Calculated properties

Q: What does HSE06 on r2SCAN geometries give for an O atom (bonded to 2 Ga and 1 Zn; 2.83 Å from the defect) at an O vacancy holding two H (charge 0; as two H on metals; the missing O was bonded to 1 Ga and 3 Zn; nearest metals Zn at 2.0 Å, Ga at 2.2 Å, Zn at 2.3 Å, Zn at 2.3 Å and Ga at 3.3 Å) in non-crystalline Ga-Zn oxide of metal composition Ga:Zn = 1:2 (remark: such values missed their lab check; a learned potential made the glass)?
A: The ¹⁷O quadrupolar coupling constant C_Q is 5.49 MHz.

Q: What does HISS + transition-state theory with a kT/h prefactor give for an ordinary O atom close to the interface between HfO2 and the underlying Si(001) (0.3 Å into the amorphous HfO2 from interface 1, the upper (001) face of Si against HfO2, total charge +1, reaction: H in a bond of the channel → H on the interface's O) (remark: one path at one site in one model; more than one step, with one saddle converged; not checked against measurements)?
A: The base-10 logarithm of the zero-point-corrected forward rate in s⁻¹ at 125 °C is -12.3, the base-10 logarithm of the zero-point-corrected forward rate in s⁻¹ at 400 °C is -1.8, the log10 of the ZPE-corrected reverse rate constant in s⁻¹ at 125 °C is -2.3 and the log10 of the ZPE-corrected reverse rate constant in s⁻¹ at 400 °C is 4.1.

Task: estimate the ωB97M-V/SMD//B3LYP-D4 result for the third intermediate in the aqueous cleavage of the Si-Si bond of SiH2-SiH2 in the ring SiH2(SiH2)5 (a cluster model of amorphous silicon) by F⁻ (3 further explicit waters, etchant at 1 mol/L, associative path; at this point: with the bond broken and a new group on the center).
Answer: IAO partial charge of the central Si 0.91 e and intrinsic atomic orbital (IAO) charge of the departing silicon -0.35 e

Q: What does harmonic transition-state theory on RPBE//rev-vdW-DF2 give for the reaction N2H4* → NH2NH* + H* on Rh(211) precovered with 2.8 CH2CHCH2 per nm² (1.07 nm² cell) (remark: the layer rearranges into a higher form than its reference, and a lower one may exist)?
A: The lg(k_rev/s⁻¹) at 300 °C, site-normalised, unit coverages is 6.7.